First-principles data

HSE run on SrCaYTaO₆ (P1̄, no. 2) finished: theoretical minimum direct band gap = 5.62 eV, bandgap calculated with spin–orbit coupling (SOC) = 5.53 eV